Calculated properties

Ag₅Ba₃ [Cmcm] was studied in DFT (PBEsol), where its D(E) averaged from about 0.4 eV below to about 0.4 eV above E_F equals 0.492 states/eV per atom, its G_H equals 16.29 GPa, its isotropic Young's modulus in the Voigt–Reuss–Hill (VRH) scheme equals 42.18 GPa, its VRH Poisson's ratio equals 0.294, its v_L (polycrystal) equals 2.850 km s⁻¹ and its v_t (polycrystal) equals 1.539 km s⁻¹. Pd₁₂NbTaSc₂ [I4/mmm] was studied in DFT (PBEsol), where its D(E) averaged from about 0.4 eV below to about 0.4 eV above E_F equals 0.474 states/eV per atom and its mixing energy relative to ScNbPd₆ and ScTaPd₆ in the P4/mmm structure equals -0.528 meV/atom. La on the Sr site (La_Sr) in SrSb₂ [P2₁/m] (substitution level 1/8) was studied in HSE06 hybrid DFT, where its D(E) averaged from about 0.4 eV below to about 0.4 eV above E_F equals 0.248 states/eV per atom. Within SOGGA11, V₃TiC₂P₂ [P3m1] (remark: doubtful: the average over energy may be far from the value at the Fermi level itself, and can even change the other way) is found to have a D(E) averaged from about 0.4 eV below to about 0.4 eV above E_F of 0.412 states/eV per atom. Within BEEF-vdW, Fe substituting for Cr in Ta3Mo4Cr [P4/mmm] (1 in 4) is found to have a D(E) averaged from about 0.4 eV below to about 0.4 eV above E_F of 0.640 states/eV per atom, a spin polarization near the Fermi level of 5.54 %, a net spin magnetization integrated over the cell of 1.64 μB and a largest on-site spin moment of 1.976 μB. PtSnS₂Te₂ [P3m1] was studied in vdW-DF, where its D(E) averaged from about 0.4 eV below to about 0.4 eV above E_F equals 0.284 states/eV per atom. A neutral N interstitial in NbRh5Si [P4/mmm] (28-atom cell) was studied in WC, where its D(E) averaged from about 0.4 eV below to about 0.4 eV above E_F equals 0.721 states/eV per atom. W4Cr9 [R-3m] was studied in DFT (PBEsol), where its D(E) averaged from about 0.4 eV below to about 0.4 eV above E_F equals 1.115 states/eV per atom. Zn on the Ga site (Zn_Ga) (next to 6 Ga, 1 Ni and 6 Pd) in Ga₄NiPd₃ [R3] (Zn doping level: 25%) was studied in MS0, where its D(E) averaged from about 0.4 eV below to about 0.4 eV above E_F equals 0.416 states/eV per atom. Within OFR2, cubic Laves phase Cr₂Nb is found to have a D(E) averaged from about 0.4 eV below to about 0.4 eV above E_F of 1.086 states/eV per atom. Within HSE06 hybrid DFT, GaTa₅Si₂ [Fmmm] is found to have a D(E) averaged from about 0.4 eV below to about 0.4 eV above E_F of 0.203 states/eV per atom. Sb on the Ir site (Sb_Ir) in IrGe₄ [P3₁21] (substitution level 1/6) was studied in r2SCAN meta-GGA, where its D(E) averaged from about 0.4 eV below to about 0.4 eV above E_F equals 0.278 states/eV per atom. Within r²SCAN+rVV10, B on the C site (B_C) (site 7 of 8) in ordered Hf₀.₅Ti₀.₅C [R3m] (B doping level: 4.17%) is found to have a D(E) averaged from about 0.4 eV below to about 0.4 eV above E_F of 0.156 states/eV per atom. Within MS-PBEl, neutral Sr on the Ba site (Sr_Ba) in Zn₂Pd₂SrBa [P-3m1] (calculated in a cell of 24 atoms) is found to have a D(E) averaged from about 0.4 eV below to about 0.4 eV above E_F of 0.410 states/eV per atom. Within HSE06 hybrid DFT, Pd on the Ni site (Pd_Ni) in Ni₂ZrSb [P6₃/mmc] (substitution level 1/16) is found to have a D(E) averaged from about 0.4 eV below to about 0.4 eV above E_F of 0.443 states/eV per atom. Within DFT (PBEsol), a neutral Mg monovacancy (V_Mg) (6-fold site) in Ni₄Mg₃P₄ [C2/m] (calculated in a cell of 33 atoms) is found to have a D(E) averaged from about 0.4 eV below to about 0.4 eV above E_F of 0.430 states/eV per atom. Zn₅CuHf₆ [Immm] was studied in HSE03, where its D(E) averaged from about 0.4 eV below to about 0.4 eV above E_F equals 0.505 states/eV per atom. In5Ga2As2Sb5 [R3m] was studied in r²SCAN+SOC, where its D(E) averaged from about 0.4 eV below to about 0.4 eV above E_F equals 0.038 states/eV per atom. A neutral Ca vacancy in Ca2MgPt4Ge3 [C222] (30-atom cell) was studied in r2SCAN meta-GGA, where its D(E) averaged from about 0.4 eV below to about 0.4 eV above E_F equals 0.455 states/eV per atom. Within r2SCAN meta-GGA, Cd substituting for Pd in A15 V3Pd [Pm-3n] (1 in 8) is found to have a D(E) averaged from about 0.4 eV below to about 0.4 eV above E_F of 1.242 states/eV per atom. SnAl₃V₁₂ [Pmmm] was studied in r2SCAN meta-GGA, where its D(E) averaged from about 0.4 eV below to about 0.4 eV above E_F equals 1.250 states/eV per atom. Within HSE06 hybrid DFT, LaIrSbO6 [P312] is found to have a D(E) averaged from about 0.4 eV below to about 0.4 eV above E_F of 0.031 states/eV per atom, a spin polarization near the Fermi level of -85.53 % and a largest on-site spin moment of 0.618 μB. Within WC, Nb on the Sc site (Nb_Sc) (next to 10 In and 2 Sc) in In₇Sc₃ [P-1] (substitution level 1/9) is found to have a D(E) averaged from about 0.4 eV below to about 0.4 eV above E_F of 0.503 states/eV per atom. Within WC, Cu on the Zn site (Cu_Zn) in SnZn₂La₅ [I4/mcm] (substitution level 1/8) is found to have a D(E) averaged from about 0.4 eV below to about 0.4 eV above E_F of 1.254 states/eV per atom. Within DFT (PBEsol), a neutral Y monovacancy (V_Y) in Y₃O [P6₃22] (calculated in a cell of 24 atoms) is found to have a D(E) averaged from about 0.4 eV below to about 0.4 eV above E_F of 1.134 states/eV per atom. Li on the Zn site (Li_Zn) (site 1 of 3) in Zn₁₁Eu [I4₁/amd] (substitution level 1/22) was studied in DFT (PBEsol), where its D(E) averaged from about 0.4 eV below to about 0.4 eV above E_F equals 0.731 states/eV per atom, its spin polarization near the Fermi level equals 71.45 %, its net spin magnetization integrated over the cell equals 13.84 μB and its largest on-site spin moment equals 6.773 μB. Within HSE06 hybrid DFT, Zr₃Hf₃C₄N₂ [P-3m1] is found to have a D(E) averaged from about 0.4 eV below to about 0.4 eV above E_F of 0.152 states/eV per atom. Within DFT (PBEsol), a neutral Ca monovacancy (V_Ca) (site 2 of 2) in Ga₄Pt₄Ca₃ [I-42m] (calculated in a cell of 33 atoms) is found to have a D(E) averaged from about 0.4 eV below to about 0.4 eV above E_F of 0.399 states/eV per atom. Within r2SCAN meta-GGA, Y₄SeS₄ [P-1] is found to have a D(E) averaged from about 0.4 eV below to about 0.4 eV above E_F of 0.350 states/eV per atom. Pd₃Ca₄Sb₈ [P-4m2] was studied in mBEEF, where its D(E) averaged from about 0.4 eV below to about 0.4 eV above E_F equals 0.591 states/eV per atom. ZnCo₂B [P2₁/m] was studied in DFT (PBEsol), where its D(E) averaged from about 0.4 eV below to about 0.4 eV above E_F equals 0.784 states/eV per atom. Within DFT (PBEsol), ReNbS₂Te₂ [Imm2] is found to have a D(E) averaged from about 0.4 eV below to about 0.4 eV above E_F of 0.536 states/eV per atom.